Computed values

orthorhombic Cs2Th2S5 [Cmce]; r2SCAN+rVV10; per-atom electron population of the occupied Cs(5p) states 6.0; normalized first moment of the occupied Cs 5p projected density of states about the VBM -8.01 eV; per-atom electron population of the occupied Th(6d) states 2.2; per-atom electron population of the occupied Th(5f) states 0.6; normalized first moment of the occupied Th 5f projected density of states about the VBM -1.50 eV; per-atom electron population of the occupied S(3p) states 4.7
Mg2Zn3Ga4 [Fmmm]; r2SCAN meta-GGA; per-atom electron population of the occupied Zn(3d) states 10; occupied Zn 3d band centre relative to EF -8.06 eV; per-atom electron population of the occupied Ga(4s) states 1.4; occupied Ga 4s band centre relative to EF -5.97 eV; per-atom electron population of the occupied Ga(4p) states 2.5; occupied Ga 4p band centre relative to EF -4.02 eV
triclinic C14H16N10O8S2 [P-1]; r2SCAN+rVV10; per-atom electron population of the occupied N(2p) states 2.9; normalized first moment of the occupied N 2p projected density of states about the VBM -4.72 eV; per-atom electron population of the occupied S(3p) states 2.7; normalized first moment of the occupied S 3p projected density of states about the VBM -4.06 eV
tetragonal La2FePt3Si4 [P-4m2]; r2SCAN meta-GGA; per-atom electron population of the occupied Pt(5d) states 8.9; occupied Pt 5d band centre relative to EF -4.33 eV; per-atom electron population of the occupied Si(3p) states 2.9; occupied Si 3p band centre relative to EF -3.69 eV
triclinic K4ZnW3O12 [P-1]; r2SCAN meta-GGA; per-atom electron population of the occupied K(3p) states 6.0; normalized first moment of the occupied K 3p projected density of states about the VBM -10.99 eV; per-atom electron population of the occupied Zn(3d) states 9.9; normalized first moment of the occupied Zn 3d projected density of states about the VBM -3.77 eV; per-atom electron population of the occupied W(5d) states 3.2; normalized first moment of the occupied W 5d projected density of states about the VBM -3.34 eV
Y2PtCu3Ga4 [P-4m2]; r2SCAN meta-GGA; per-atom electron population of the occupied Ga(4s) states 1.2; occupied Ga 4s band centre relative to EF -6.85 eV; per-atom electron population of the occupied Ga(4p) states 2.5; occupied Ga 4p band centre relative to EF -3.05 eV
tetragonal Mn2CoInN [P4/mmm]; r2SCAN meta-GGA; per-atom electron population of the occupied Mn(3d) states 5.6; occupied Mn 3d band centre relative to EF -2.89 eV; per-atom electron population of the occupied Co(3d) states 7.8; occupied Co 3d band centre relative to EF -1.90 eV; per-atom electron population of the occupied In(5s) states 1.3; occupied In 5s band centre relative to EF -6.75 eV
monoclinic ScPd2Al2 [C2/m]; r2SCAN meta-GGA; per-atom electron population of the occupied Sc(3d) states 1.7; occupied Sc 3d band centre relative to EF -2.50 eV; per-atom electron population of the occupied Pd(4d) states 9.3; occupied Pd 4d band centre relative to EF -3.96 eV; per-atom electron population of the occupied Al(3p) states 2.3; occupied Al 3p band centre relative to EF -3.32 eV
monoclinic KBaAsS4 [P2_1/m]; r2SCAN+rVV10; per-atom electron population of the occupied As(4p) states 2.8; per-atom electron population of the occupied S(3p) states 4.8; normalized first moment of the occupied S 3p projected density of states about the VBM -1.68 eV
monazite neodymium phosphate; r2SCAN meta-GGA; per-atom electron population of the occupied Nd(5d) states 1.1; normalized first moment of the occupied Nd 5d projected density of states about the VBM -3.23 eV; per-atom electron population of the occupied P(3p) states 1.0; normalized first moment of the occupied P 3p projected density of states about the VBM -4.90 eV; per-atom electron population of the occupied O(2p) states 5.0; normalized first moment of the occupied O 2p projected density of states about the VBM -2.54 eV
Y2Co4Ge3P [P4mm]; r2SCAN meta-GGA; per-atom electron population of the occupied Ge(4p) states 3.0; occupied Ge 4p band centre relative to EF -3.76 eV; per-atom electron population of the occupied P(3p) states 3.7; occupied P 3p band centre relative to EF -4.92 eV
monoclinic Bi2AlS4I [C2/m]; r2SCAN+rVV10; per-atom electron population of the occupied I(5p) states 5.4; normalized first moment of the occupied I 5p projected density of states about the VBM -1.42 eV
triclinic C38H18O12S2 [P-1]; r2SCAN+rVV10; per-atom electron population of the occupied C(2p) states 2.6; normalized first moment of the occupied C 2p projected density of states about the VBM -5.20 eV; per-atom electron population of the occupied H(1s) states 0.7; normalized first moment of the occupied H 1s projected density of states about the VBM -5.80 eV; per-atom electron population of the occupied O(2p) states 4.4; normalized first moment of the occupied O 2p projected density of states about the VBM -3.91 eV
tetragonal LaCuGa2Al [I-4m2]; r2SCAN meta-GGA; per-atom electron population of the occupied La(5d) states 2.2; occupied La 5d band centre relative to EF -2.28 eV; per-atom electron population of the occupied La(4f) states 0.1; occupied La 4f band centre relative to EF -1.71 eV; per-atom electron population of the occupied Cu(3d) states 9.7; occupied Cu 3d band centre relative to EF -3.12 eV
orthorhombic Co2NiRh3 [Cmmm]; r2SCAN meta-GGA; per-atom electron population of the occupied Co(3d) states 7.6; occupied Co 3d band centre relative to EF -2.98 eV; per-atom electron population of the occupied Ni(3d) states 8.7; occupied Ni 3d band centre relative to EF -2.11 eV; per-atom electron population of the occupied Rh(4d) states 8.3; occupied Rh 4d band centre relative to EF -2.95 eV
BaSrNp2O6 [Cmmm]; r2SCAN+U; per-atom electron population of the occupied Ba(5p) states 5.9; normalized first moment of the occupied Ba 5p projected density of states about the VBM -12.52 eV; per-atom electron population of the occupied Np(6d) states 1.5; normalized first moment of the occupied Np 6d projected density of states about the VBM -4.03 eV; per-atom electron population of the occupied Np(5f) states 3.8; normalized first moment of the occupied Np 5f projected density of states about the VBM -0.90 eV
Ca5Mg2Zn [Pbam]; r2SCAN meta-GGA; per-atom electron population of the occupied Zn(3d) states 10; occupied Zn 3d band centre relative to EF -7.06 eV
orthorhombic Y6Co2Te [Immm]; r2SCAN meta-GGA; per-atom electron population of the occupied Te(5p) states 4.4; occupied Te 5p band centre relative to EF -4.68 eV
monoclinic CoNi8Rh4 [C2/m]; r2SCAN meta-GGA; per-atom electron population of the occupied Co(3d) states 7.6; occupied Co 3d band centre relative to EF -3.07 eV; per-atom electron population of the occupied Ni(3d) states 8.7; occupied Ni 3d band centre relative to EF -2.29 eV; per-atom electron population of the occupied Rh(4d) states 8.3; occupied Rh 4d band centre relative to EF -3.15 eV
orthorhombic CuGa2Al6 [Immm]; r2SCAN meta-GGA; per-atom electron population of the occupied Cu(3d) states 9.7; occupied Cu 3d band centre relative to EF -4.74 eV; per-atom electron population of the occupied Ga(4s) states 1.0; occupied Ga 4s band centre relative to EF -7.77 eV; per-atom electron population of the occupied Ga(4p) states 2.6; occupied Ga 4p band centre relative to EF -4.05 eV
tetragonal Cs2VIBr5 [I4mm]; r2SCAN+U+rVV10; per-atom electron population of the occupied Br(4p) states 5.5; normalized first moment of the occupied Br 4p projected density of states about the VBM -2.01 eV
orthorhombic YPdSn [Pnma]; r2SCAN meta-GGA; per-atom electron population of the occupied Y(4d) states 2.0; occupied Y 4d band centre relative to EF -2.28 eV; per-atom electron population of the occupied Pd(4d) states 9.3; occupied Pd 4d band centre relative to EF -3.34 eV; per-atom electron population of the occupied Sn(5s) states 1.3; occupied Sn 5s band centre relative to EF -7.82 eV
monoclinic FeNi3Pd4 [C2/m]; r2SCAN meta-GGA; per-atom electron population of the occupied Fe(3d) states 6.4; occupied Fe 3d band centre relative to EF -3.79 eV; per-atom electron population of the occupied Ni(3d) states 8.8; occupied Ni 3d band centre relative to EF -1.91 eV; per-atom electron population of the occupied Pd(4d) states 9.3; occupied Pd 4d band centre relative to EF -3.36 eV
tetragonal BiHfSnO6 [P4_2nm]; r2SCAN meta-GGA; per-atom electron population of the occupied Bi(6s) states 1.5; occupied Bi 6s band centre relative to EF -8.75 eV; per-atom electron population of the occupied Bi(6p) states 1.2; occupied Bi 6p band centre relative to EF -4.91 eV; per-atom electron population of the occupied Hf(5d) states 1.6; occupied Hf 5d band centre relative to EF -4.21 eV